Crystal & Symmetry & System & expt. & Method & Remark & Result \\
\hline
vacancy of Sn beside a vacancy of S in free-standing monolayer 1T-SnS2 & - & - & - & rev-vdW-DF2 & one charge is never the lowest in HSE06 (negative U); such values missed their lab check & acceptor ionization energy (0/-1) 1.96 eV; trap depth Ec − Et (0/-1) -0.48 eV; vacuum-aligned ε(0/-1) -4.99 eV \\
Bi_ad on free-standing ML GaSe & - & - & - & r²SCAN+rVV10 + SOC & its spin or shape changed in this method; such values missed their lab check & trap level Et − Ev (+2/+1) -0.97 eV; trap depth Ec − Et (+2/+1) 3.54 eV; vacuum-aligned ε(+2/+1) -7.03 eV; trap level Et − Ev (+1/0) 0.80 eV; donor ionization energy (+1/0) 1.77 eV; vacuum-aligned ε(+1/0) -5.26 eV \\
tetragonal zirconium(IV) oxide & - & Na-on-Zr substitution (NaZr) & - & HSE & a charge may not be stable; the host's gap may be too narrow & trap level Et − Ev (-1/-3) 1.65 eV; trap depth Ec − Et (-1/-3) 4.09 eV \\
ferroelectric orthorhombic hafnium(IV) oxide & - & Al at an interstitial site (Al(i)) & - & G0W0 from r²SCAN + r²SCAN relaxation energies & a lower state may be missing; the host's gap may be too narrow; the carriers probably lie mostly on the host's atoms; not converged with the cell's size; not checked against measurements & trap level Et − Ev (+1/-1) 5.27 eV \\
MgO & Fm-3m & S on O's site, net spin 1 μB at charge +1 and 0 μB at charge 0 & - & HISS & this method missed its lab check & trap level Et − Ev (+1/0) 1.00 eV; donor ionization energy (+1/0) 6.81 eV \\
substitutional defect Cr_Hf in an unsupported 1T-HfS2 sheet one monolayer thick & - & - & - & rev-vdW-DF2 & depends on the cell's size; such values missed their lab check & trap level Et − Ev (+2/+1) -0.37 eV; trap depth Ec − Et (+2/+1) 1.59 eV; vacuum-aligned ε(+2/+1) -6.89 eV \\
low quartz (silicon(IV) oxide) & - & Se-on-O substitution (SeO), overall spin moment 2 μB when the defect charge is +2, 1 μB when it is +1, metastable arrangement when it is +2 & - & HSE & - & trap level Et − Ev (+2/+1) 1.00 eV; trap depth Ec − Et (+2/+1) 6.82 eV \\
zinc-blende GeSi & No. 216 & B-on-Ge substitution (BGe) & - & HSE06 + a hydrogenic model with r²SCAN's band mass & not checked against measurements & acceptor ionization energy (0/-1) 0.03 eV; trap depth Ec − Et (0/-1) 1.06 eV \\
elemental silicon-I & - & Na on a lattice site (NaSi) & Si (Fd-3m): defect level below the conduction band = 0.0315 eV (for Na, donor, electrical) & HSE & - & trap level Et − Ev (+1/0) 0.43 eV; donor ionization energy (+1/0) 0.71 eV \\
O at an interstitial site in amorphous Ga-Zn oxide (Ga:Zn = 2:1 at. ratio) & - & site geometry at q = 0: peroxide, O(1)–Ga 1.86, 1.92 Å, O(2)–Ga 2.04 Å, O(2)–Zn 2.11 Å & - & HSE06 (relaxed in HSE06) & a learned potential made the glass; not checked against measurements, and a related check on crystals missed; one site in one model & trap level Et − Ev (0/-2) 0.98 eV \\
Al7ScN8 & No. 8 & As-on-Al substitution (AsAl), ordered alloy, Wyckoff position 2a, coordinated by 4 N at an average distance of 1.91 Å & - & G0W0 from r²SCAN + r²SCAN relaxation energies & a charge may not be stable; an unsure finite-size correction; the host's gap may be too narrow; not converged with the cell's size; not checked against measurements & trap level Et − Ev (-2/-3) 5.69 eV; trap level Et − Ev (-3/-4) 5.56 eV \\
AlSb (aluminium antimonide) & No. 216 & N at an interstitial site (N(i)) & - & DD-RSH-CAM & a lower state may be missing; spin-orbit coupling matters here, and is left out; a charge may not be stable; this method missed its lab check & trap level Et − Ev (+1/0) 0.11 eV; donor ionization energy (+1/0) 1.68 eV \\
Pd interstitial within a freestanding 2H-WSe2 monolayer & - & - & - & dielectric-dependent range-separated hybrid r²SCAN & the same atoms are lower as another defect; such values missed their lab check & trap level Et − Ev (+1/0) 0.84 eV; donor ionization energy (+1/0) 1.74 eV; vacuum-aligned ε(+1/0) -4.93 eV \\
C & Fd-3m & Be on C's site & - & G0W0 from r²SCAN + r²SCAN relaxation energies & the host's gap may be too narrow; not converged with the cell's size; not checked against measurements & acceptor ionization energy (0/-1) 1.31 eV \\
rutile magnesium difluoride & - & Li-on-Mg substitution (LiMg) & - & r²SCAN with HSE06 band edges + a polaron self-interaction correction & the host's gap may be too narrow; this method missed its lab check & acceptor ionization energy (0/-1) 2.89 eV; trap depth Ec − Et (0/-1) 6.58 eV \\
free-standing 2H-MoS2 monolayer with an adsorbed Y atom & - & - & - & rev-vdW-DF2 & such values missed their lab check & trap level Et − Ev (+2/+1) 0.09 eV; trap depth Ec − Et (+2/+1) 1.64 eV; vacuum-aligned ε(+2/+1) -6.07 eV \\